Compound	System	Functional	Remark	Result
wurtzite AlN(0001) capacitor with short-circuited W(110) electrodes	8 cation planes thick, bcc W strained to fit the film, abrupt single-domain model, polarized from bottom to top, with one N moved from the film's outermost layer into the electrode at the top interface, one per 42 Å², neutral cell	r²SCAN+rVV10	not checked against measurements	net energy of relocating that N atom into the electrode 3.47 eV; Bader electron transfer ΔN (defect → bottom-electrode atoms) 0.01; Bader electron transfer from the defect to the top electrode atoms -0.44; Bader charge of the moved N -1.45 e; depth of the moved N past the electrode's first metal plane 0.97 Å
short-circuited MoSi$_{2}$(110)/wurtzite AlN(0001)/MoSi$_{2}$(110) capacitor	8 cation planes thick, tetragonal MoSi2 strained to fit the film, abrupt single-domain model, polarized from bottom to top, with one N moved from the film's outermost layer into the electrode at the bottom interface, one per 75 Å², neutral cell	PBEsol on r²SCAN+rVV10 geometries	not checked against measurements; an electrode reconstructed	net energy of relocating that N atom into the electrode 3.11 eV
wurtzite AlN(0001) capacitor with short-circuited Al(111) electrodes	8 cation planes thick, fcc Al strained to fit the film, abrupt single-domain model, polarized from bottom to top, with one N moved from the film's outermost layer into the electrode at the bottom interface, one per 58 Å², neutral cell	LDA on r²SCAN+rVV10 geometries	not checked against measurements; an electrode reconstructed	net energy of relocating that N atom into the electrode 1.65 eV
(0001)-oriented wurtzite AlN between short-circuited oxygen-terminated IrO$_{2}$(101) electrodes	8 cation planes thick, rutile IrO2 strained to fit the film, single domain, polarized from bottom to top, with one N moved from the film's outermost layer into the electrode at the top interface, one per 50 Å², neutral cell	PBEsol on r²SCAN+rVV10 geometries	not checked against measurements; an electrode reconstructed; the vacancy moved or changed its form; the defect is spread over several sites	net energy of relocating that N atom into the electrode -0.66 eV